First-principles data

## AsFCl2 (Cm, #8), under 4 GPa
optB88-vdW results
calculated band gap: 2.87 eV

## Fe4Pd4Ni (I4/mmm)
mBEEF results
calculated band gap: 0.00 eV